First-principles data

ZrRuSb [F-43m, #216], (110) facet, 6.6 Å thick film by DFT (PBEsol) => E_vac − EF 3.9 eV
IrRhZnSn [F-43m, #216], (110) facet, 6.6 Å thick film by HSEsol => E_vac − EF 4.8 eV
Ti4Ta4W3 [C2/m], (110) surface, 8.9 Å film by r2SCAN meta-GGA => E_vac − EF 4.4 eV
BaIr4In6, (001) film, about 10 Å thick, orientation given in the ordered crystal's axes, with gallium in place of the outermost indium by DFT (PBEsol) => E_vac − EF 4.0 eV
Ni2Sn [P63/mmc, #194], (10-10) facet, 11.0 Å thick film by HSE06 hybrid DFT => E_vac − EF 4.7 eV
Y2ZrSb3 [I4/mmm, #139], (110) facet, 12.0 Å thick film by r2SCAN meta-GGA => E_vac − EF 3.8 eV
La4SbSe2S [Imma], (110) surface, 6.1 Å film by DFT (PBEsol) => E_vac − EF 3.0 eV
RaCrS2 [P4/nmm, #129], (001) facet, 9.1 Å thick film by optPBE-vdW => E_vac − EF 3.0 eV